Simulation summary

Within DFT-LDA, a (001) superlattice of anatase TiO2 and GeO2 (1 and 1 cation planes in turn, stress-free) (remark: not checked against measurements) is found to have an energy relative to 0.5 anatase TiO2 + 0.5 rutile GeO2 of 170.1 meV per formula unit.